First-principles data

Calculations on monoclinic (P21/c) HfO2 with Sn on 6.25% of the cation sites (clamped to the polar phase's (001) plane at +2% biaxial strain, in its own lowest orientation, one quasi-random Hf30Sn2O64 cell) with GGA-PBEsol (remark: not checked against measurements) yield an ε_r^S (static, mean) of 18.2, a clamped out-of-plane static permittivity, with the long and twofold axes both in the film plane of 20.9, an average ion-clamped dielectric constant ε_∞ of 4.94, a lowest eigenvalue of the clamped static dielectric tensor of 15.2, an intermediate principal value of the clamped static dielectric tensor of 18.4 and a largest principal static dielectric constant at fixed strain of 21.0.

Calculations on perovskite SrTiO3 with 1 La for Sr and 1 Al for Ti in 4 formula units (lowest arrangement found, (111) film clamped to the lattice of SrRuO3, space group P1, pseudocubic axes a ≤ b ≤ c, single domain at 0 K and fixed strain) with r²SCAN+rVV10 with PBEsol's Born charges and ε∞ (remark: this method missed its lab check; functionals disagree on how polar it is; for one orientation of the dopants; the cell is polar, so this may be a frozen ferroelectric's response; omits the quantum motion that keeps real SrTiO3 non-polar) yield a Tr(ε_static)/3 of 167, an out-of-plane ε(0) of 129, an a-axis static dielectric constant of 151, a static dielectric constant along b of 276 and a static dielectric constant along c of 75.1.

With DFT-LDA, we obtain for the perovskite phase of BaZrO3 ((001) film at 0% biaxial strain, space group C2/m, pseudocubic axes a ≤ b, single domain at 0 K and fixed strain) (remark: not checked against measurements; its symmetry isn't settled) a Tr(ε_static)/3 of 50.2, an out-of-plane ε(0) of 45.7, an a-axis static dielectric constant of 52.4, a static dielectric constant along b of 52.5 and a static dielectric constant along c of 45.7.

With DFT-LDA, we obtain for HfO2:In (18.8 cat%) in the monoclinic P21/c phase with compensating V_O on 4.69% of sites (stress-free, one quasi-random Hf26In6O61 cell) an ε_r^S (static, mean) of 16.3, a lowest eigenvalue of the clamped static dielectric tensor of 14.0, an intermediate principal value of the clamped static dielectric tensor of 16.8 and a largest principal static dielectric constant at fixed strain of 18.1.

Calculations on rutile TiO2 with 1 B for Ti and 1 F for O in 8 formula units (lowest arrangement found, stress-free, space group P1, the ideal rutile cell's axes a ≤ b, single domain at 0 K and fixed strain) with GGA-PBEsol (remark: the same calculation in r2SCAN+rVV10 missed its lab check; the cell is polar, so this may be a frozen ferroelectric's response; undoped rutile TiO2 comes out much too soft) yield a Tr(ε_static)/3 of 89.8, an a-axis static dielectric constant of 91.8, a static dielectric constant along b of 97.1 and a static dielectric constant along c of 80.4.

With r²SCAN, we obtain for ZrO2, tetragonal, S.G. P42/nmc, 3.12% of cation sites occupied by C (stress-free, one quasi-random Zr31CO64 cell) (remark: the same calculation in r2SCAN+rVV10 missed its lab check; the tetragonal cell is distorted, and is tetragonal only on average; the cell is held, and may deform if free) an ε_r^S (static, mean) of 50.3, a lowest eigenvalue of the clamped static dielectric tensor of 20.4, an intermediate principal value of the clamped static dielectric tensor of 53.5 and a largest principal static dielectric constant at fixed strain of 77.0.

Calculations on monoclinic (P21/c) ZrO2 with La on 12.5% of the cation sites and compensating vacancies on 3.12% of the O sites (clamped to the polar phase's (001) plane at -2% biaxial strain, in its own lowest orientation, one quasi-random Zr28La4O62 cell) with r²SCAN+rVV10 (remark: not checked against measurements) yield an ε_r^S (static, mean) of 23.2, a static κ normal to the film at fixed strain, long axis out-of-plane, 2-fold axis in-plane of 19.6, an average ion-clamped dielectric constant ε_∞ of 4.81, a lowest eigenvalue of the clamped static dielectric tensor of 18.9, an intermediate principal value of the clamped static dielectric tensor of 21.7 and a largest principal static dielectric constant at fixed strain of 29.0.

Calculations on monoclinic HfO2 of space group P21/c doped with Al (12.5% of cation sites) and Ce (6.25% of cation sites), compensated by vacancies on 3.12% of O sites (stress-free, one quasi-random Hf26Al4Ce2O62 cell) with GGA-PBEsol yield an ε_r^S (static, mean) of 19.3, a lowest eigenvalue of the clamped static dielectric tensor of 16.7, an intermediate principal value of the clamped static dielectric tensor of 19.4 and a largest principal static dielectric constant at fixed strain of 22.0.

Calculations on P42/nmc ZrO2 with 12.5 cation% Ce layered plane by plane into adjacent cation planes normal to the polar phase's b-axis (stress-free, Zr28Ce4O64 cell) with r²SCAN (remark: the same calculation in r2SCAN+rVV10 missed its lab check) yield an ε_r^S (static, mean) of 55.0, a lowest eigenvalue of the clamped static dielectric tensor of 20.6, an intermediate principal value of the clamped static dielectric tensor of 69.1 and a largest principal static dielectric constant at fixed strain of 75.4.

With DFT-LDA, we obtain for m-ZrO2 (P21/c) with 12.5 cat.% Ge clustered on adjacent cation sites (stress-free, Zr28Ge4O64 cell) an ε_r^S (static, mean) of 19.8, a lowest eigenvalue of the clamped static dielectric tensor of 16.8, an intermediate principal value of the clamped static dielectric tensor of 20.3 and a largest principal static dielectric constant at fixed strain of 22.3.

With r²SCAN, we obtain for Tm-doped tetragonal (P42/nmc) Hf0.5Zr0.5O2 with Tm on 18.8% of cation sites and compensating vacancies on 4.69% of O sites (stress-free, one quasi-random Hf13Zr13Tm6O61 cell) (remark: the same calculation in r2SCAN+rVV10 missed its lab check; nearer to cubic than to tetragonal) an ε_r^S (static, mean) of 34.8, a lowest eigenvalue of the clamped static dielectric tensor of 28.9, an intermediate principal value of the clamped static dielectric tensor of 32.7 and a largest principal static dielectric constant at fixed strain of 42.8.

With DFT-LDA, we obtain for a perovskite SrTiO3 supercell of 4 formula units with 2 Sr replaced by Na and 1 O removed (lowest arrangement found, stress-free, space group Cm, pseudocubic axes a ≤ b ≤ c, single domain at 0 K and fixed strain) (remark: the same calculation in r2SCAN+rVV10 missed its lab check; omits the quantum motion that keeps real SrTiO3 non-polar) a Tr(ε_static)/3 of 28.3, an a-axis static dielectric constant of 38.8, a static dielectric constant along b of 23.0 and a static dielectric constant along c of 23.0.

Calculations on ZrO2 in the monoclinic P21/c phase (clamped to the polar phase's (001) plane at +1% biaxial strain, in its own lowest orientation) with DFT-LDA (remark: not checked against measurements) yield an ε_r^S (static, mean) of 20.1, a static κ normal to the film at fixed strain, long axis out-of-plane, 2-fold axis in-plane of 16.4, an average ion-clamped dielectric constant ε_∞ of 5.33, a lowest eigenvalue of the clamped static dielectric tensor of 16.2, an intermediate principal value of the clamped static dielectric tensor of 21.4 and a largest principal static dielectric constant at fixed strain of 22.8.

Calculations on W-doped monoclinic Hf0.5Zr0.5O2 (P21/c) with 12.5% of cation sites doped and charge-compensating cation vacancies on 6.25% of cation sites (stress-free, one quasi-random Zr14Hf12W4O64 cell) with HSE yield an ε_r^S (static, mean) of 18.7, a lowest eigenvalue of the clamped static dielectric tensor of 16.2, an intermediate principal value of the clamped static dielectric tensor of 19.7 and a largest principal static dielectric constant at fixed strain of 20.2.

With r²SCAN+rVV10, we obtain for tetragonal (P42/nmc) HfO2 co-doped with Gd on 6.25% and Ti on 3.12% of the cation sites, with compensating vacancies on 1.56% of the O sites (stress-free, one quasi-random Hf29Gd2TiO63 cell) (remark: this method missed its lab check) an ε_r^S (static, mean) of 39.2, a lowest eigenvalue of the clamped static dielectric tensor of 20.8, an intermediate principal value of the clamped static dielectric tensor of 45.0 and a largest principal static dielectric constant at fixed strain of 51.8.

With r²SCAN, we obtain for Hf0.5Zr0.5O2:Ce (Pca2₁, Ce on 6.25% of cation sites) ((001) film at -2% biaxial strain, one quasi-random Hf15Zr15Ce2O64 cell) (remark: not checked against measurements) an ε_r^S (static, mean) of 23.1, an out-of-plane static dielectric constant at fixed strain of 25.2, an average ion-clamped dielectric constant ε_∞ of 5.02, a low-frequency dielectric constant along [100], the long axis, at constant strain of 20.1, an ε_22^S (static) of 24.1 and a clamped static relative permittivity along the polar axis c of 25.2.

Calculations on vanadium- and nitrogen-doped TiO2 anatase (2 V in place of titanium and 2 N in place of oxygen in 8 formula units) (lowest arrangement found, stress-free, space group P21, the ideal anatase cell's axes a ≤ b, single domain at 0 K and fixed strain) with r²SCAN+rVV10 with PBEsol's Born charges and ε∞ (remark: this method missed its lab check; the cell is polar, so this may be a frozen ferroelectric's response) yield a Tr(ε_static)/3 of 40.5, an a-axis static dielectric constant of 45.6, a static dielectric constant along b of 45.6 and a static dielectric constant along c of 30.2.

Calculations on tetragonal (P42/nmc) HfO2 with Nd on 6.25% of the cation sites and compensating vacancies on 1.56% of the O sites (clamped to the polar phase's (111) plane at 0% biaxial strain, in its own lowest orientation, one quasi-random Hf30Nd2O63 cell) with DFT-LDA (remark: the same calculation in r2SCAN+rVV10 missed its lab check; the tetragonal cell is distorted, and is tetragonal only on average) yield an ε_r^S (static, mean) of 31.7, an out-of-plane static dielectric constant (constant strain, fourfold axis ~55° from the surface normal) of 29.3, a lowest eigenvalue of the clamped static dielectric tensor of 23.4, an intermediate principal value of the clamped static dielectric tensor of 33.5 and a largest principal static dielectric constant at fixed strain of 38.2.

Calculations on lanthanum- and cerium-doped Pca2_1 HfO2 with the two dopants on 6.25% and 3.12% of the cation sites respectively and 1.56% of the O sites vacant for charge compensation (stress-free, one quasi-random Hf29La2CeO63 cell) with GGA-PBEsol yield an ε_r^S (static, mean) of 24.2, a low-frequency dielectric constant along [100], the long axis, at constant strain of 21.4, an ε_22^S (static) of 25.9 and a clamped static relative permittivity along the polar axis c of 25.2.

With r²SCAN, we obtain for monoclinic (P21/c) Hf0.5Zr0.5O2 with Al on 3.12% of the cation sites and F on 1.56% of the anion sites (stress-free, one quasi-random Zr16Hf15AlO63F cell) an ε_r^S (static, mean) of 18.6, a lowest eigenvalue of the clamped static dielectric tensor of 15.4, an intermediate principal value of the clamped static dielectric tensor of 19.5 and a largest principal static dielectric constant at fixed strain of 20.8.

With r²SCAN, we obtain for monoclinic (P21/c) Hf0.5Zr0.5O2 with Sc on 6.25% of the cation sites and compensating vacancies on 1.56% of the O sites (clamped to the polar phase's (001) plane at -3% biaxial strain, in its own lowest orientation, one quasi-random Hf15Zr15Sc2O63 cell) (remark: not checked against measurements) an ε_r^S (static, mean) of 17.4, a static κ normal to the film at fixed strain, long axis out-of-plane, 2-fold axis in-plane of 15.4, an average ion-clamped dielectric constant ε_∞ of 4.70, a lowest eigenvalue of the clamped static dielectric tensor of 15.0, an intermediate principal value of the clamped static dielectric tensor of 18.3 and a largest principal static dielectric constant at fixed strain of 19.0.

Calculations on tetragonal (P42/nmc) ZrO2 co-doped with Al on 6.25% and Gd on 6.25% of the cation sites, with compensating vacancies on 3.12% of the O sites (stress-free, one quasi-random Zr28Al2Gd2O62 cell) with DFT-LDA (remark: the same calculation in r2SCAN+rVV10 missed its lab check) yield an ε_r^S (static, mean) of 32.6, a lowest eigenvalue of the clamped static dielectric tensor of 28.6, an intermediate principal value of the clamped static dielectric tensor of 31.5 and a largest principal static dielectric constant at fixed strain of 37.9.

Calculations on Ge-doped monoclinic HfO2 (P21/c) with 25% of cation sites substituted (stress-free, one quasi-random Hf24Ge8O64 cell) with r²SCAN (remark: the monoclinic phase is strongly distorted) yield an ε_r^S (static, mean) of 21.6, a lowest eigenvalue of the clamped static dielectric tensor of 15.4, an intermediate principal value of the clamped static dielectric tensor of 20.2 and a largest principal static dielectric constant at fixed strain of 29.0.

Calculations on Sc/V co-substituted ZrO2 (monoclinic, P21/c) with cation fractions of 3.12% and 3.12%, respectively (stress-free, one quasi-random Zr30ScVO64 cell) with GGA-PBEsol yield an ε_r^S (static, mean) of 22.1, a lowest eigenvalue of the clamped static dielectric tensor of 17.5, an intermediate principal value of the clamped static dielectric tensor of 23.2 and a largest principal static dielectric constant at fixed strain of 25.6.